V2Ca2SrO8 (C2/m) by PET-OMat-S (machine-learned potential) (remark: doubtful: the cell and its end members may not have kept one structure) → mixing enthalpy with respect to C2/m Ca3V2O8 and C2/m Sr3V2O8 2.052 meV/atom